Simulation summary

At the DFT-PBEsol level, Ba3BiO (space group Pm-3m) shows a calculated energy gap of 0.0 eV. According to MACE-MPA-0 (machine-learned potential), GaFeMnNb (space group P-43m, No. 215) has a polycrystalline longitudinal elastic wave velocity vl of 6.078 km s⁻¹, a shear sound speed (polycrystalline) of 3.324 km s⁻¹ and an elastic-constant Debye temperature TD of 461.4 K. At the DFT-PBEsol level, Ga₂Hg₂S₃Te (space group Pm, No. 6) shows a mean atomic volume of 25 Å3/atom. According to DFT-r2SCAN, Zn₄MgSe₅ (space group I4/mmm, No. 139) has a theoretical density of 5.910 g/cm3, a mean nearest-neighbour distance of 2.643 Å, a lattice parameter along the a axis of 3.782 Å, a cell length c of 26.74 Å and a mean bond length between the Mg site and its 6 nearest neighbours of 2.694 Å. According to r2SCAN+D3(BJ), C₈O₄Se₂ (space group Pnnm, No. 58) (1 GPa) has a maximum first-shell C–neighbour separation r_max of 1.495 Å and a volumetric change of -5.952 %. According to DFT-PBEsol, Cu2MnI4 (space group Fmm2) has a mean atomic volume of 30 Å3/atom. At the DFT-PBEsol level, Hg₅STe₄ (space group Imm2, No. 44) shows a mean atomic volume of 33 Å3/atom. According to DFT-r2SCAN, In₂GeSTe₂ (space group P3m1, No. 156) has a lattice parameter along the a axis of 4.157 Å, a cell length c of 10.97 Å, a theoretical density of 5.961 g/cm3 and a mean nearest-neighbour distance of 2.878 Å.